First-principles data

Calculations on interstitial B in GaAl3P4 (space group P-43m) (an ordered alloy) with DD-RSH-CAM yield a distance from the B atom to its nearest neighbour, P (charge +3) of 1.97 Å, a distance from the B atom to its nearest neighbour, P (charge +1) of 1.89 Å, a distance from the B atom to its nearest neighbour, P (charge 0) of 1.90 Å and a distance from the B atom to its nearest neighbour, P (charge -1) of 1.84 Å.